Co2NiGe2Si [#156] was studied in MACE-MPA-0 (machine-learned potential) (remark: doubtful: it relaxed to a cell whose proportions differ from the given one's by over 8%), where its elastic stiffness constant C11 equals 178.3 GPa, its elastic stiffness constant C12 equals 213.0 GPa, its elastic stiffness constant C13 equals 84.25 GPa, its elastic stiffness constant C33 equals 111.8 GPa and its elastic stiffness constant C44 equals -928.8 GPa.

RuPtIr4Si6 [#121] (lattice parameters set to RuPtNi4Si6 values) was studied in DFT (LDA), where its N(E) within ~0.4 eV of E_F equals 0.472 states/eV per atom.

Within MACE-MPA-0+D3(BJ) (machine-learned potential), ordered Sn0.375Ge0.625 [#6] ([100], [010] shear strain component = +4.5%) is found to have a strain-induced change in total energy of 3.954 meV atom⁻¹ and a τ of 1.048 GPa.

GeHfO3 [#221] was studied in DFT-PBEsol, where its frequency of the lowest Γ-point optical mode (negative values denote imaginary frequencies) equals -233.4 cm⁻¹.